Computed values

According to r²SCAN, BaNi4Si4 in I4/m has an E_f of -0.47 eV/atom.

At the r²SCAN+rVV10 level, Rb2MnZrS4 in Fddd shows an E_f of -1.48 eV/atom.